Computed values

Formula	Symmetry	Case	Functional	Remark	Result
atomic Cl adsorbed on fluorinated β-Ga2O3(010), with 2.9 terminal F and 8.7 bridging F per nm²	-	coverage of 0.73 nm⁻²	RPBE-D3//r²SCAN+rVV10	not checked against measurements; the surface is metastable, as it has a lower form	ΔE_ads (negative means binding) -0.69 eV; adsorption energy E_ads, with ½ E(Cl2) as the adsorbate reference 0.61 eV
CH3C(CH3)N_ads on copper (111)	-	-	RPBE//rev-vdW-DF2	the same calculation in rev-vdW-DF2 missed its lab check	reaction energy to form it from the gases CH4, NH3 and H2 3.83 eV
N on Te's site in free-standing monolayer GaTe	-	-	dielectric-dependent range-separated hybrid r²SCAN	such values missed their lab check	(0/1-) charge transition level above the VBM 1.17 eV; (0/1-) charge transition level below the CBM 1.67 eV; defect level ε(0/-1) with respect to the vacuum level -4.92 eV
the reaction MoO2(NH3)* → MoO(NH3)* + O* on Mo/N-terminated β-Mo2N(001)	-	-	rev-vdW-DF2	-	length of the breaking Mo-O bond in the transition state 3.06 Å; abs(ν_imag) at the TS, rigid slab 106 cm⁻¹; net atomic Bader charges summed over the adsorbate in the transition state -1.02 e; ZPVE correction to the forward barrier height -0.03 eV
bixbyite In2O3	-	Mo on the In site, In sublattice position coordinated by 6 O atoms, mean separation 2.19 Å, total spin magnetization 1 μB (charge state +2), 2 μB (charge state +1), metastable state of the +2 defect	DD-r²SCAN	the host also self-traps holes; such values missed their lab check	free-to-bound emission linewidth at 0 K (hole capture in charge state +1) 0.54 eV
TaF5 adsorbed on Al-terminated Al3Ta(110)	-	-	optB88-vdW//rev-vdW-DF2	the same calculation in rev-vdW-DF2 missed its lab check on binding energies	harmonic free energy of adsorption at 10 Pa and 200 °C -0.92 eV; harmonic free energy of adsorption at 10 Pa and 300 °C -0.63 eV; harmonic free energy of adsorption at 10 Pa and 400 °C -0.35 eV
wurtzite ZnO:Si with 4.17% cation-site substitution and 4.17% of cation sites vacant for charge compensation	-	unstressed, disorder represented by a single Zn44Si2O48 quasirandom cell	HSE06 hybrid DFT	not checked against measurements	low-frequency dielectric constant for E ⊥ c, clamped cell 8.32; ε33^S (static) 9.61
In-Ga-Zn oxide (amorphous, 4:1:1 metal atomic ratio)	-	In atom (bonded to 6 O and 1 H; to 6 O without the defect; 2.16 Å from the defect) at interstitial H (charge -1; as H on metal; nearest metals In at 1.9 Å, In at 2.2 Å, In at 2.5 Å, In at 2.6 Å and Zn at 3.2 Å)	HSE06 on r²SCAN geometries	such values missed their lab check, which had only other elements; a learned potential made the glass; usually not the lowest form at this charge; includes a lasting rearrangement of the glass	¹¹⁵In nuclear quadrupole coupling constant (C_Q) -168 MHz
OZn	-	H interstitial	DD-RSH-CAM	-	shortest H–O separation, defect charge +1 0.95 Å
Al(C2H5)2Cl* → Al(C2H5)2* + Cl* on the Al-terminated Al3Ti(110) surface	-	-	harmonic transition-state theory on RPBE//rev-vdW-DF2	only an estimate, as no saddle converged	log10 k_fwd (s⁻¹) at 200 °C 11.4; log10 k_fwd (s⁻¹) at 300 °C 11.6; log10 k_fwd (s⁻¹) at 400 °C 11.7; log₁₀(k_−1/s⁻¹), reverse step, per site with θ = 1 for each reacting adsorbate, T = 300 °C 10.5; log₁₀ of the surface reaction probability per collision from the gas phase at 300 °C -4.4
gas-phase oxidative addition Ru(CH3)Cp(CO) + HCl → RuH(CH3)CpCl(CO)	-	-	ωB97X-D3(BJ)	a species has a lower, rearranged form	internuclear distance R(Cl-H) of the ruptured bond in the reaction product 2.41 Å; product Mayer bond order for the broken chlorine–hydrogen bond 0.00; r_Ru–Cl (new bond, product geometry) 2.37 Å; Mayer bond order (MBO) of the newly formed Ru–Cl bond in the product 0.86; r_Ru–H (new bond, product geometry) 1.57 Å; Mayer bond order (MBO) of the newly formed Ru–H bond in the product 0.77
I4Ta	P-1	-	RPBE//rev-vdW-DF2	not checked against measurements	formation energy (from solid Ta and I₂ gas) -0.45 eV/atom
an O vacancy with added 2 H near the interface of monoclinic HfO2(001) on amorphous SiO2	-	0.5 Å into the monoclinic HfO2 from interface 2	HSE06 hybrid DFT	one site in one model	total spin magnetisation in charge state +1 1 μB; maximum on-site spin moment from Hirshfeld partitioning, on Si, charge state +1 0.61 μB
clean (0001) surface of ruthenium	-	C atom (in C4H10AlO; bonded to 3 H and Al) of reacted AlMe2(OiPr) (split into C4H10AlO (on Ru) and CH3 (on Ru)), surface coverage 0.99 nm⁻²	PBEsol ΔSCF on r²SCAN+rVV10 geometries	not checked against measurements; other products may be lower	ΔEB(C 1s) relative to C bonded to 3 H and Al in AlMe2(OiPr)(g), after adding the adsorbate-free surface's work function Φ -1.14 eV
AlCo	Pm-3m	free-standing 0.41 nm thick (111) film, 5 atomic planes thick, aluminum outermost on each side	GGA-PBEsol	-	relaxed interlayer distance between layers 1 and 2 from the top 0.870 Å; relaxed interlayer distance between layers 2 and 3 from the top 0.750 Å; relaxed interlayer distance between layers 3 and 4 from the top 0.750 Å
Co substituting for Ru at the Σ5 (310)[001] symmetric tilt grain boundary in CsCl-type RuAl	-	1.18 solute atoms per nm²	LDA + Landauer transport	the same calculation in r2SCAN missed its lab check on pure metals' clean boundaries; what a magnetic solute adds depends strongly on the functional; may not be converged	spin-up resistance-area product 4.03 fΩ m²; spin-down specific resistance 4.09 fΩ m²